First-principles data

| compound | symmetry | system | functional | remark | magnetic moment per atom [μB per atom] | measured |
|---|---|---|---|---|---|---|
| FeGeF₆ | #148 | - | MS-PBEl | - | 0.5 | - |
| L21 InPd₂Mn | - | - | LAK | - | 1.1 | - |
| Sn₂ZnCrO₆ | #146 | - | PBEsol+SOC | - | 0.3 | - |
| RhCo₄ | #87 | - | optB88-vdW | - | 1.5 | - |
| AuCrSc₂C | #123 | at p = 4 GPa | HSE12s | - | 0.5 | - |
| FeAgO4 | I-4 | - | OFR2 | - | 0.2 | - |
| CuMnAs | P4/nmm | -2% biaxial strain in the (001) plane | PBEsol+SOC | not the ground state | 0.9 | - |
| ordered MnS₀.₇₅Se₀.₂₅ | #8 | lattice parameters set to Cd₄S₃Se values | DFT-HSE06 | - | 2.5 | - |
| Ru₂MnV | #123 | - | DFT-HSE06 | - | 1.0 | - |
| Fe₄RuTa | #216 | - | PBEsol+SOC | - | 1.3 | - |
| Sr2CuAuO4 | P4/mmm | - | DFT-r2SCAN | - | 0.0 | - |
| MnPtNi2N | P4/mmm | - | DFT (LDA) | - | 0.0 | - |
| IrLa₆O₁₂ | #148 | uniaxial strain ε = +2.4% along [0001] | AM05 | - | 0.2 | - |
| CoPdCu2N | P4/mmm | -4.5% biaxial strain in the (001) plane | r2SCAN+SOC | - | 0.4 | - |
| Ti₂Nb₂CN₃ | #6 | lattice parameters set to Nb₂W₂CN₃ values | DFT-PBEsol | - | 0.1 | - |
| InFe | #65 | - | SOGGA11 | - | 1.0 | - |
| Pb₂RuNaO₆ | #146 | - | r2SCAN+rVV10 | - | 0.1 | - |
| GdAsO₄ | #141 | shear strain of +2.25% between the [110] and [001] directions | DFT-PBEsol | - | 1.2 | - |
| Sr2RuAlO6 | Fm-3m | +1.5% biaxial strain in the (001) plane | MS1 | not the ground state | 0.3 | - |
| Ni2Si | Fm-3m | on the lattice of Ir2Si | HSEsol | - | 0.0 | - |
| Al₃ZnFeMn | #139 | lattice parameters set to MnFeAgAl₃ values | AM05 | - | 0.4 | - |
| VRb₂Cl₃F | #71 | +2.4% [001] uniaxial strain, lateral dimensions fixed | PBE0-1/3 | not the ground state | 0.4 | - |
| AuCo | #129 | - | DFT-PBEsol | - | 0.8 | - |
| CrCs₂F₅ | #123 | - | r2SCAN+rVV10 | - | 0.0 | - |
| SnGdN | #129 | at p = 2 GPa | DFT-PBEsol | - | 2.2 | - |
| inverse spinel Fe₃O₄ | - | - | DFT-PBEsol | - | 0.9 | saturation moment per atom = 0.586 μB (inverse spinel, low temperature) |
| Fe2GaB2 | P2/m | - | DFT-HSE06 | - | 0.7 | - |
| AgNi₄ | #71 | - | r2SCAN+rVV10 | - | 0.5 | - |
| CoFI | #11 | - | HISS | - | 1.0 | - |
| MnFeGa2 | P4/mmm | - | DFT-PBEsol | - | 1.0 | - |
| Ir₂GdSi₂ | #139 | under biaxial strain of +2% in the (001) plane | DFT-HSE06 | - | 0.0 | - |
| NiAlF₆ | #148 | - | rMS-RPBEl | - | 0.1 | - |